Simulation summary

diamond (C), point defect Na(i) by r2SCAN => nearest-neighbour Na–C distance, charge state +1 1.72 angstrom, nearest-neighbour Na–C distance, charge state 0 1.72 angstrom
3C-CSi (space group #216), point defect Na(Si) by DD-RSH-CAM => nearest-neighbour Na–C distance, charge state 0 2.20 angstrom, Na displacement from the ideal lattice site, charge state 0 0.01 angstrom, nearest-neighbour Na–C distance, charge state -1 2.18 angstrom, Na displacement from the ideal lattice site, charge state -1 0.08 angstrom, nearest-neighbour Na–C distance, charge state -2 2.17 angstrom, Na displacement from the ideal lattice site, charge state -2 0.07 angstrom